Calculated properties

With r²SCAN, we obtain for Cs2Hg2Br2ICl3 [#6] a formation energy from the elements of -1.32 eV/atom.